BeO [P42/mnm], (001) biaxial strain, ε = -0.5%
functional: Tersoff (force field)
remark: without LO-TO splitting
highest phonon wavenumber at q = 0 (without LO–TO splitting): 2018 cm^-1
lab value: unstrained BeO (bromellite, P63mc): highest zone-centre phonon = 1097 cm⁻¹ (Raman)

Rb2TaNbO6 [Imm2]
functional: MACE-MPA-0 (machine-learned potential)
remark: without LO-TO splitting
highest phonon wavenumber at q = 0 (without LO–TO splitting): 842 cm^-1

Pd2InSn [Pmmm]
functional: PET-MAD-S 1.6 (machine-learned potential)
remark: without LO-TO splitting
highest phonon wavenumber at q = 0 (without LO–TO splitting): 181 cm^-1

SrCaTe4 [P4/nbm]
functional: PBEsol
remark: without LO-TO splitting
highest phonon wavenumber at q = 0 (without LO–TO splitting): 184 cm^-1